First-principles data

Q: What does r2SCAN+rVV10 give for AlN with dual cation substitution by In (4.17%) and Gd (4.17%) in the layered-hexagonal (h-BN-type) phase, layers held planar (stress-free, one quasi-random Al44In2Gd2N48 cell) (remark: the same calculation in HSE06 missed its lab check; 4f levels left out)?
A: The calculated band gap (counting any defect levels) is 3.24 eV.